First-principles data

r²SCAN predicts that tetragonal Pd$_{6}$ZrSb (P4/mmm) has a wavelength of the reflectance dip of 660 nm and a reflectance at the dip minimum of 54 %.

r²SCAN predicts that monoclinic Sc$_{3}$Y$_{2}$Se$_{6}$ (C2/m) has a wavelength of the reflectance dip of 600 nm and a reflectance at the dip minimum of 8 %.

r²SCAN predicts that cubic Pd$_{5}$NiSe$_{8}$ (F$\bar{4}$3m) has a wavelength of the reflectance dip of 510 nm and a reflectance at the dip minimum of 45 %.

r²SCAN predicts that Mg3NiCu2 (Cmmm) has a wavelength of the reflectance dip of 690 nm and a reflectance at the dip minimum of 64 %.

r²SCAN predicts that cubic CuCo$_{4}$Nb (F$\bar{4}$3m) has a wavelength of the reflectance dip of 470 nm and a reflectance at the dip minimum of 54 %.

r²SCAN predicts that orthorhombic Al$_{4}$AuPdSr$_{2}$ (Amm2) has a wavelength of the reflectance dip of 520 nm and a reflectance at the dip minimum of 42 %.

r²SCAN predicts that trigonal BiBa$_{3}$Sb$_{2}$O$_{9}$ (P$\bar{3}$m1) has a wavelength of the reflectance dip of 410 nm and a reflectance at the dip minimum of 8 %.

r²SCAN predicts that orthorhombic Ga$_{3}$RuScY$_{2}$Ge$_{2}$ (Amm2) has a wavelength of the reflectance dip of 580 nm and a reflectance at the dip minimum of 46 %.